DFT results

When K2[B(OH)3](C4H2O4) (P212121) is calculated with HSE, the computed minimum direct band gap is 5.33 eV. When FNO2Zn4 (Cmcm, No. 63) is calculated with HSE, the computed band gap is 2.3 eV. We ran r2SCAN+rVV10 on Cs4CuGaTe4 (I-4, No. 82) and found that its magnetic moment per atom is 0.0 μ_B/atom. When F14H4KNSi (P1, No. 1) is calculated with r²SCAN, the computed band gap is 4.9 eV. We ran HSE on BH3HgTe (Pnma, No. 62) and found that its computed minimum direct band gap is 3.27 eV. We ran GGA-PBEsol on tantalum arsenide (TaAs) (P-6m2, No. 187) and found that its mean atomic volume is 17 Å3/atom. We ran r²SCAN on As3LaLi6 (R-3m, No. 166) and found that its E_f is -1.0 eV/atom. When CaMgPb (Pnma, No. 62) is calculated with r²SCAN, the ρ is 5.44 g cm⁻³, the decomposition energy (negative if stable) is -88 meV/atom, the atomisation energy per atom is 2.78 eV/atom and the total DOS at the Fermi energy is 0.04 per eV per atom. We ran r²SCAN on the (011) surface of BaSb2Te4 (Pnma) and found that its surface energy per unit area is 0.2 J/m². We ran r2SCAN+U on Ba3O7V2 (I4/mmm, No. 139) and found that its E_f is -2.9 eV/atom. When HfZrCo4Si2 (P3m1) is calculated with r²SCAN, the ρ is 9.02 g cm⁻³, the decomposition energy (negative if stable) is 46 meV/atom, the atomisation energy per atom is 5.63 eV/atom and the total DOS at the Fermi energy is 0.50 per eV per atom. When a (101)-oriented Cr2GaSn2V3 surface (I4/m, No. 87) is calculated with r²SCAN, the WF is 4.0 eV.